the aqueous cleavage of the In-As bond of In(OH)2(H2O)-AsH2 (a cluster model of InAs) by OH⁻, no further explicit waters, etchant at 1 mol/L, hydrolysis | ωB97M-V/SMD//B3LYP-D4 (remark: this method missed its lab check; the change with temperature is unreliable; the metal has fewer neighbors than in many solids, so may react far more easily than its film; the metal may hold too few waters; with so few waters the barrier may be far off; ωB97M-V's barriers on metals are below measured ones) | Gibbs free energy barrier at 80 °C (largest rise from the reactants or any preceding minimum): 104.9 kJ mol⁻¹ | lg(k/s⁻¹) per bond from Eyring theory at 80 °C and c(etchant) = 1 mol/L: -2.6
attack of HF(aq) that breaks the Si–N bond of SiF3-NHSiH3 (a cluster representing silicon nitride), 2 further explicit waters, etchant at 1 mol/L, associative path | ωB97M-V/SMD//B3LYP-D4 (remark: this method missed its lab check; the change with temperature is unreliable; rough, as its top isn't a saddle; ωB97M-V's Si-N barriers are far below those from measured etch rates) | Gibbs free energy barrier at 80 °C (largest rise from the reactants or any preceding minimum): 45.0 kJ mol⁻¹ | lg(k/s⁻¹) per bond from Eyring theory at 80 °C and c(etchant) = 1 mol/L: 6.2
aqueous cleavage of the Sn-O bond of Sn(OH)3-OGa(OH)2(H2O) (a cluster model of an oxide of In, Ga, Zn or Sn, such as IGZO or ITO) by H3PO4, 3 further explicit waters, etchant at 1 mol/L, a path on which the metal first binds the new group | ωB97M-V/SMD//B3LYP-D4 (remark: this method missed its lab check; the change with temperature is unreliable; a lower path may exist; the metal has fewer neighbors than in many solids, so may react far more easily than its film; the metal may hold too few waters; ωB97M-V's barriers on metals are below measured ones; forms with a further bridge, which can be much lower, were left out) | Gibbs free energy barrier at 80 °C (largest rise from the reactants or any preceding minimum): 69.8 kJ mol⁻¹ | lg(k/s⁻¹) per bond from Eyring theory at 80 °C and c(etchant) = 1 mol/L: 2.5 | Gibbs free energy barrier at 160 °C (largest rise from the reactants or any preceding minimum): 72.2 kJ mol⁻¹ | lg(k/s⁻¹) per bond from Eyring theory at 160 °C and c(etchant) = 1 mol/L: 4.2